Computed values

At the PBEsol ΔSCF on r2SCAN+rVV10 geometries level, a Co atom (bonded to 7 C, and to 2 Co of the surface) of intact adsorbed CoCp(CO)2 on clean Co(0001) surface (adsorbed at an areal density of 1.19/nm²) (remark: not checked against measurements; less sure for a transition metal in a compound) shows a core-level Co 2p3/2 binding-energy shift (relative to Co bonded to 7 C in gaseous CoCp(CO)2, after adding the adsorbate-free surface's work function) of -2.19 eV.